Simulation summary

rev-vdW-DF2 gives CH3CNH/Pt(111) a d(C_ads–Pt_surf), shortest of 1.98 Å, a d(N_ads–Pt_surf), shortest of 2.04 Å, a C–H bond length in the adsorbate of 1.10 Å, a C–C bond length in the adsorbate of 1.49 Å, a C–N bond length in the adsorbate of 1.29 Å and a N–H bond length in the adsorbate of 1.03 Å.